- Ag2InSn in P2/m, 1 + 1 superlattice: GGA-PBEsol mean nearest-neighbour (NN) distance of indium for a coordination number of 12 3.093 angstrom, mean nearest-neighbour (NN) distance of tin for a coordination number of 12 3.093 angstrom
- Ag5CuInSn in Pmm2, 1 + 1 superlattice: GGA-PBE mean nearest-neighbour (NN) distance of indium for a coordination number of 12 2.982 angstrom